DFT results

With detailed balance with unit sticking on r2SCAN+rVV10//rev-vdW-DF2, we obtain for adsorbed SiI4 on Si-terminated tetragonal MoSi2(112) (remark: the same calculation in rev-vdW-DF2 missed its lab check on binding energies; an adsorbate has partly split; some starts fell apart, so it may be short-lived) a log10 of the desorption rate constant in s⁻¹ at 200 °C of -4.3, a log10 of the desorption rate constant in s⁻¹ at 300 °C of -0.8 and a log10 of the desorption rate constant in s⁻¹ at 400 °C of 1.7.
Calculations on orthorhombic Pca2₁ HfO2 ((101) film at -3% biaxial strain, uniform polarization reversal with the polar and spacer layers swapping roles) with r2SCAN+rVV10 (remark: this method missed its lab check; real films switch at far lower fields) yield an intrinsic switching field from the maximum slope of the energy path, forward of 10.1 MV/cm and a backward-switching intrinsic E_c, from the steepest gradient of the energy–polarization path of 10.0 MV/cm.
Calculations on the second intermediate in the aqueous cleavage of the Ge-Si bond of Ge(SiH3)(OH)2-SiH3 (a cluster model of SiGe) by OH⁻ with N(CH3)4⁺ (3 further explicit waters, etchant at 1 mol/L, its parts already together, associative path; at this point: with the bond broken and a new group on the center) with B3LYP-D4/C-PCM yield a Ge-Si bond distance (bond to the leaving group) of 4.217 Å.
Calculations on V_W-mediated Ge_W diffusion in W (path: the lowest for long-range travel) with DFT-PBEsol (remark: this method missed its lab check) yield an energy barrier to migration with the cell volume changed hydrostatically by -1.5% of 2.056 eV, an energy barrier to migration with the cell volume changed hydrostatically by +1.5% of 2.047 eV, a minimum hopping barrier among orientations at ε_biaxial = -2% in the (110) plane of 1.946 eV, a minimum hopping barrier among orientations at ε_biaxial = +2% in the (110) plane of 1.920 eV, a lowest migration barrier over all orientations with uniaxial stress along [100] giving -1% strain of 2.039 eV and a lowest migration barrier over all orientations with uniaxial stress along [100] giving +1% strain of 2.034 eV.
Calculations on the In_C defect in diamond (C) (charge -1, no free-carrier scattering, 1e20 defects/cm³) with PBEsol (partly with r2SCAN force constants) + T-matrix and Boltzmann transport (remark: the same calculation in r2SCAN missed its lab check on dopants that give free carriers; from a small supercell, whose images affect the defect strongly) yield an average phonon-defect relaxation rate 1/τ at 4 THz, force-constant change only of 0.26 ns⁻¹, an average phonon-defect relaxation rate 1/τ at 6 THz, force-constant change only of 1.4 ns⁻¹, an average phonon-defect relaxation rate 1/τ at 8 THz, force-constant change only of 5.1 ns⁻¹, an average phonon-defect relaxation rate 1/τ at 12 THz, force-constant change only of 57 ns⁻¹, an average phonon-defect relaxation rate 1/τ at 16 THz, force-constant change only of 180 ns⁻¹ and an average phonon-defect relaxation rate 1/τ at 24 THz, force-constant change only of 96 ns⁻¹.
With LAK on r2SCAN geometries, we obtain for an In atom (neighbours O at 2.07, 2.10, 2.11, 2.14 and 2.23 Å; nearest metal Ga at 2.93 Å; 2.28 Å from the defect) at an O vacancy (charge +1; the missing O was bonded to 3 In; nearest metals In at 2.1 Å, In at 2.2 Å, In at 2.3 Å, Zn at 2.9 Å and Ga at 3.4 Å) in InGaZnO4 quenched into the amorphous state at 3 K ps⁻¹ (remark: a learned potential made the glass; this form is never the stable one in HSE06) a s-orbital spin population in the atom's PAW sphere of 0.006 electrons, a p spin population ρ_p inside the atom's PAW sphere of 0.008 electrons and a spin-up minus spin-down d occupation in the atom's PAW sphere of 0.006 electrons.
With RPBE on rescaled rev-vdW-DF2 geometries, we obtain for As substituting for one Ir atom at a depth of 0.6 Å in Si-terminated IrSi(011) (axes b < a < c, As relaxes off the site) (remark: the same calculation in rev-vdW-DF2 missed its lab check on pure metals) a substitution energy of As for Ir (As referenced to gas-phase AsH3 minus 3/2 H2, Ir to solid Ir) of 0.40 eV.
With LAK on r2SCAN geometries, we obtain for an O atom (bonded to 2 In and 1 Ga; to 2 In and 2 Ga without the defect; 3.37 Å from the defect) at interstitial H (charge +1; as a hydroxyl; nearest metals Ga at 2.4 Å, Zn at 2.5 Å, Ga at 3.1 Å, In at 3.2 Å and Zn at 3.7 Å) in amorphous In-Ga-Zn-O (In:Ga:Zn = 3:2:1) (remark: such values missed their lab check; a learned potential made the glass) a nuclear quadrupole coupling constant C_Q of ¹⁷O of 3.17 MHz.
With DD-PBE0 on HSE06 geometries, we obtain for a B_Si-Mn_i pair in Si (charge 0, spin 2, about Cs symmetry, nucleus: Si with 1 B at 2.08 Å and 3 Si at 2.39 Å, 4.32 Å from the atom with the most spin) (remark: the isotropic part lacks core polarization) an isotropic part of the ²⁹Si hyperfine tensor of -10.5 MHz and an axial component b of the ²⁹Si hyperfine tensor (A∥ = a + 2b) of -0.69 MHz.
With transition-state theory on r2SCAN+rVV10, we obtain for the reaction aniline → C6H6N* + H* (by C-H scission) on bare C54-phase TiSi2(001) (1.57 nm² cell, gas at 10 Pa) (remark: this method missed its lab check on sticking probabilities; includes a rearrangement of the surface; the slab has a lower form; with estimated vibrations) a log10(A / s⁻¹) for the reaction from the adsorbed state at 250 °C of 12.6 and a log10(k/s⁻¹) from the adsorbed state at 250 °C of 1.0.
Calculations on an inhibitor layer of butylamine (bound by BuNH2 → C4H10N* + ½ H2) on bare (100) face of TiN (1.78 nm² cell) with rev-vdW-DF2//r2SCAN+rVV10 (remark: r2SCAN+rVV10 missed its lab check on layers' densities and losses) yield a saturation density of molecules, until sites are exhausted or further molecules bind over 0.5 eV more weakly than the first of 5.6 molecules per nm².
Calculations on Sn on Pt's site in Pt (space group Fm-3m) with RPBE (remark: the same calculation in PBEsol missed its lab check) yield a one third of the trace of the isotropic elastic dipole tensor, Tr(P)/3 (positive if the defect expands the lattice) of 6.2 eV.
With PBEsol on rescaled r2SCAN geometries, we obtain for the bound vacancy–chlorine pair in cubic Ir (space group Fm-3m) (vacancies in equilibrium, under 1 bar of Cl2, if no compound forms) (remark: not checked against measurements) a base-10 logarithm of the solid solubility of chlorine at 100 °C in atoms per matrix atom of -59.5, a base-10 logarithm of the solid solubility of chlorine at 400 °C in atoms per matrix atom of -34.5 and a base-10 logarithm of the solid solubility of chlorine at 800 °C in atoms per matrix atom of -22.8.
With dielectric-dependent range-separated hybrid r2SCAN, we obtain for isolated Au adatom on an unsupported GaTe monolayer (remark: the same atoms are lower as another defect; such values missed their lab check) a (0/+1) thermodynamic transition level above the valence band edge of 1.16 eV, a (0/+1) thermodynamic transition level below the conduction band edge of 1.67 eV, an absolute (+1/0) transition level (vacuum level = 0) of -4.92 eV, a (−1/0) thermodynamic transition level above the valence band edge of 2.32 eV, a (−1/0) thermodynamic transition level below the conduction band edge of 0.52 eV and an absolute (0/-1) transition level (vacuum level = 0) of -3.77 eV.
Calculations on the surface reaction RuF5(ads) + BH2(ads) → RuF4(ads) + BH2F(ads) on Ru(0001) with harmonic transition-state theory on r2SCAN+rVV10//rev-vdW-DF2 (remark: the same calculation in rev-vdW-DF2 missed its lab check on barriers; a bond is so stretched that an adsorbate may be little more than its pieces; further bonds break past the saddle) yield a log10(k_rev/s⁻¹) at 300 °C, per site at unit coverages of -4.2.
With r2SCAN-D4/SMD//B3LYP-D4, we obtain for hydrolytic Si–N scission by the acid H3O⁺(aq) in a Si(NHSiH3)2(OH)-NHSiH3 cluster representing silicon nitride (3 further explicit waters, etchant at 1 mol/L, associative path) (remark: this method missed its lab check; ωB97M-V's Si-N barriers are far below those from measured etch rates) a Gibbs energy of activation at 25 °C taken as the largest increase from the reactants or any preceding minimum of 52.3 kJ/mol and a lg(k/s⁻¹) per bond from Eyring theory at 25 °C and c(etchant) = 1 mol/L of 3.6.
With r2SCAN+rVV10, we obtain for aniline adsorbed on fluorinated α-Al2O3(0001), with 15.3 bridging F per nm² (coverage 0.73 per nm², intact) a Bader charge on the adsorbate (net, positive for electron loss) of 0.05 e and a ΔE_vac on adsorption of -0.25 eV.
Calculations on the gas-phase ion-pair formation e⁻ + BH3(CO) → BH2(CO)⁺ + H⁻ + e⁻ with CCSD(T)//ωB97X-D3(BJ) (remark: not checked against measurements) yield a thermochemical threshold E_th(0 K) of 11.07 eV.
With DFT-HSE06, we obtain for wurtzite AlN doped with 4.17% Nd on the cation sites (stress-free, one quasi-random Al46Nd2N48 cell) (remark: the same calculation in r2SCAN+rVV10 missed its lab check) an ε_∞,⊥ of 4.32 and an out-of-plane optical dielectric constant (parallel to c) of 4.47.
With PW6B95-D3(BJ)//ωB97X-D3(BJ), we obtain for gas-phase silyl group transfer between SiH2I2 and Si2H6 producing SiH3SiH2I and SiH3I (remark: not checked against measurements) an enthalpy barrier at 298 K with respect to the free reactants on the singlet potential energy surface of 191.6 kJ/mol.
Calculations on a surface C atom (bonded to 3 H, and to O of the adsorbate; 2.7 Å above the adsorbate-free surface's top heavy atom) beside reacted RuO4 (turned into CH3O4Ru (with CH3 from the slab, on Si)) on CH3-terminated amorphous SiO2 (4.1 Si-CH3 nm⁻²) (coverage 0.69 per nm²) with PBEsol ΔSCF on r2SCAN+rVV10 geometries (remark: its lab check passed, but had no case like this; one small patch, and a learned potential made the glass; other products may be lower) yield a C 1s core ionization energy (relative to the vacuum level of the surface with no adsorbate, calibrated using one experimental peak) of 291.46 eV.
Calculations on an F atom (bonded to Mo; F-Mo 1.83 Å; one of 2 alike) of intact adsorbed MoF6 on clean Cu(111) (coverage 1.14 per nm²) with r2SCAN on r2SCAN+rVV10 geometries (remark: a charge-transfer final state, so the main line may lie higher) yield a net Bader charge of the core-ionized fluorine atom, core-hole charge included of 0.03 e and a number of electrons gained by the adsorbate on core-hole formation from Bader analysis, which overestimates the charge transfer of 0.88.
Calculations on the gas-phase dissociative electron attachment e⁻ + POI2 → POI⁻ + I with PBE0-D3(BJ)//ωB97X-D3(BJ) (remark: not checked against measurements) yield a thermochemical threshold E_th(0 K) of -0.97 eV.
Calculations on fluorine incorporated in place of oxygen in an amorphous oxide of In, Ga and Zn in the atomic ratio 1:1:2 (at an O site originally bonded to Zn at 1.88 Å, Zn at 1.88 Å, In at 2.08 Å, Fermi level at the conduction band minimum, against ½F2 and ½O2) with DFT-HSE06 (remark: a learned potential made the glass; not checked against measurements; one site in one model; may include the glass's own relaxation; includes a lasting rearrangement of the glass) yield an E_form, charge state -1 of 0.43 eV.